r2SCAN+rVV10 gives an unsupported (011) nanosheet comprising 8 cationic layers of orthorhombic Pca21-Hf₀.₅Zr₀.₅O₂ (polarization along c, alternating Hf and Zr planes, 1×2 supercell, 1 O²⁻ moved from the negative to the positive surface per 75 Å² cell) (remark: not checked against measurements; the k-mesh can miss a band edge) an ionisation energy (polarization's positive face) of 5.64 eV, an ionisation energy (polarization's negative face) of 5.81 eV, an electron affinity (polarization's positive face) of 2.32 eV, an electron affinity (polarization's negative face) of 2.49 eV and a theoretical band gap (counting any surface states) of 3.32 eV.
one-shot HSE06 on r2SCAN+rVV10 orbitals and geometries gives an isolated slab with 8 metal-atom layers built from bulk P21/c HfO₂ in the (1̄01) orientation (with 1 adsorbed H₂O per face in a 35 Å² surface unit cell) (remark: this method missed its lab check; sensitive to the arrangement of H; the k-mesh can miss a band edge) an ionisation energy (from the bulk band edge, mean of both faces) of 7.72 eV.
one-shot HSE06 on r2SCAN+rVV10 orbitals and geometries predicts that an isolated slab with 5 metal-atom layers built from bulk P21/c ZrO₂ in the (1̄11) orientation (with 1 adsorbed HF per face in a 44 Å² surface unit cell) (remark: not checked against measurements; sensitive to the arrangement of H; the k-mesh can miss a band edge) has an ionisation energy (mean of both faces) of 7.56 eV, an electron affinity (mean of both faces) of 2.09 eV and a theoretical band gap (counting any surface states) of 5.47 eV.